Simulation summary

Pt5Al3 (Cmmm) by r²SCAN → K0 225 GPa
Zn2ZrTiO6 (R3) by GGA-PBEsol → K0 193 GPa
TiRuSi (Pnma) by GGA-PBEsol → K0 206 GPa
TiPtAu2 (Cmcm) by EAM (force field) → K0 159 GPa